[r2SCAN meta-GGA] amorphous In-Ga-Zn-O (In:Ga:Zn = 1:4:1), O atom (bonded to 2 In and 2 Ga; 3.91 Å from the defect) at interstitial H (charge +1; as a hydroxyl; nearest metals Ga at 2.4 Å, Ga at 2.4 Å, Ga at 2.7 Å, In at 3.1 Å and Ga at 3.1 Å) (remark: not checked against measurements; a learned potential made the glass; without the cell's charged background, about 0.2 eV higher per unit of positive charge; with the core hole its sign may differ): initial-state O 1s binding-energy shift (relative to its element's mean in the defect-free film) = 0.11 eV, initial-state O 1s binding-energy shift (relative to the same atom without the defect) = 0.14 eV